SevenNet-l3i5 (machine-learned potential) run on γ-Nb5Si3, arsenic at the silicon position, 1 in 12 finished: substitution energy = 0.1 eV
r2SCAN run on La3Rh2CuIn3 (P-62m), (10-10) surface, 13.0 Å film (remark: doubtful) finished: DOS within ~0.2 eV of EF = 0.543 states/eV per atom